Calculated properties

YCo₄Si [P6̄m2, #187] was studied in DFT-r2SCAN, where its Bader volume averaged over Y sites equals 14.3 Å³, its Bader volume averaged over Co sites equals 13.5 Å³ and its Bader volume averaged over Si sites equals 14.4 Å³.

HfV₂Ga₄ [I4/mmm, #139] was studied in DFT-r2SCAN, where its Bader volume averaged over Hf sites equals 15.3 Å³, its Bader volume averaged over V sites equals 11.7 Å³ and its Bader volume averaged over Ga sites equals 17.2 Å³.

Within r2SCAN+rVV10, Pd₃RhTe₈ [C2/m, #12] is found to have a Bader volume averaged over Pd sites of 18.3 Å³, a Bader volume averaged over Rh sites of 17.7 Å³ and a Bader volume averaged over Te sites of 27.6 Å³.

Within DFT-r2SCAN, Ca₂ScPt₇As₃ [I4̄m2, #119] is found to have a Bader volume averaged over Ca sites of 13.0 Å³, a Bader volume averaged over Sc sites of 9.3 Å³, a Bader volume averaged over Pt sites of 21.3 Å³ and a Bader volume averaged over As sites of 17.7 Å³.

Nb₃VSe₆ [P6₃22, #182] was studied in DFT-r2SCAN, where its Bader volume averaged over Nb sites equals 14.5 Å³, its Bader volume averaged over V sites equals 10.8 Å³ and its Bader volume averaged over Se sites equals 24.8 Å³.

C₁₃H₁₄BrNO₂S₂ [P1̄, #2] was studied in r2SCAN+rVV10, where its Bader volume averaged over C sites equals 9.7 Å³, its Bader volume averaged over H sites equals 6.3 Å³, its Bader volume averaged over O sites equals 13.4 Å³, its Bader volume averaged over N sites equals 21.2 Å³, its Bader volume averaged over S sites equals 26.3 Å³ and its Bader volume averaged over Br sites equals 33.0 Å³.

Within DFT-r2SCAN, IrSb₂ [Pnnm, #58] is found to have a Bader volume averaged over Ir sites of 22.0 Å³ and a Bader volume averaged over Sb sites of 23.0 Å³.

Y₃RuSi₂ [Pnma, #62] was studied in DFT-r2SCAN, where its Bader volume averaged over Y sites equals 17.1 Å³, its Bader volume averaged over Ru sites equals 25.2 Å³ and its Bader volume averaged over Si sites equals 29.4 Å³.

Nb2CuGa [P4/mmm] was studied in DFT-r2SCAN, where its Bader volume averaged over Nb sites equals 15.5 Å³, its Bader volume averaged over Cu sites equals 14.8 Å³ and its Bader volume averaged over Ga sites equals 16.5 Å³.

Rb3NaPbO4 [P21/c] was studied in DFT-r2SCAN, where its Bader volume averaged over Rb sites equals 27.1 Å³, its Bader volume averaged over Na sites equals 9.1 Å³, its Bader volume averaged over Pb sites equals 18.9 Å³ and its Bader volume averaged over O sites equals 19.9 Å³.

Within r2SCAN+U, Sr₂CoRhO₆ [C2/m, #12] is found to have a Bader volume averaged over Sr sites of 15.4 Å³, a Bader volume averaged over Co sites of 7.4 Å³, a Bader volume averaged over Rh sites of 9.8 Å³ and a Bader volume averaged over O sites of 11.9 Å³.

Within r2SCAN+rVV10, Ce(IO₃)₄ [P4₂/n, #86] is found to have a Bader volume averaged over Ce sites of 15.0 Å³, a Bader volume averaged over I sites of 16.6 Å³ and a Bader volume averaged over O sites of 14.4 Å³.